First-principles data

We ran r2SCAN+D3(BJ) on N on the S site (NS) (site 2 of 3) in trigonal S3 Se1 Sn1 Ta1 (space group P3m1) (substitution level 1/12) (remark: doubtful) and found that its substitution energy E_sub is 2.41 eV.

We ran PET-OMat-S (machine-learned potential) on orthorhombic Ga1 La2 Rh2 (space group Cmce) (remark: without LO-TO splitting) and found that its highest phonon wavenumber at q = 0 (without LO–TO splitting) is 229 cm-1.